| crystal | symmetry | system | functional | remark | energy of formation [eV/atom] | experiment |
|---|---|---|---|---|---|---|
| chalcopyrite As₂CdGe | I4̄2d | - | PBEsol | - | -0.05 | formation enthalpy = -64.8 kJ/mol |
| Co₂ILiO₆ | R3 | - | BEEF-vdW | doubtful: it includes the strain energy of another functional's geometry | -0.87 | - |
| Rb₂Te₅ | C2/m | - | PBEsol | - | -0.52 | - |
| AuHg₂InS₄ | Cm | - | vdW-DF3-opt2 | doubtful: it includes the strain energy of another functional's geometry | -0.26 | - |
| Ag₅Cr | Cmmm | - | PBEsol | - | 0.20 | - |
| ScTiO3 | Pmn21 | - | r²SCAN | - | -3.41 | - |
| BaCu₂Sb₂ | P4/nmm | - | r²SCAN | - | -0.55 | - |
| C₂H₃CuClN | P2₁/m | - | vdW-DF-cx | doubtful: it includes the strain energy of another functional's geometry | -0.05 | - |
| Co₄Si₅V | P3m1 | - | HSE06 | - | -0.15 | - |
| Sn3Ge3SeS3Te2 | P1 | P1 order with 38% unlike pairs | r²SCAN | doubtful: it includes the strain energy of another functional's geometry | -0.20 | - |
| RhNiAgRu3 | Amm2 | - | r²SCAN | - | 0.51 | - |
| Ta6InBi | Pm-3 | - | AM05 | doubtful: it includes the strain energy of another functional's geometry | 0.20 | - |
| FeInSi2 | Cmcm | - | r2SCAN-L | doubtful: it includes the strain energy of another functional's geometry | 0.07 | - |
| Ni₇Ta₂ | C2/m | - | LAK | doubtful: it includes the strain energy of another functional's geometry | -0.16 | - |
| Al₆CoNi₃Pt₂ | Amm2 | - | LDA | doubtful: it includes the strain energy of another functional's geometry | -0.79 | - |
| BaNbO₈P₂ | P3̄m1 | - | rSCAN | doubtful: it includes the strain energy of another functional's geometry | -2.83 | - |